Calculated properties

[PET-OMat-S (machine-learned potential)] Cu2ZnSnSe2Te2 [P1], P1 order with 67% unlike pairs: total energy with respect to the C2-ordered phase = -1.741 meV per atom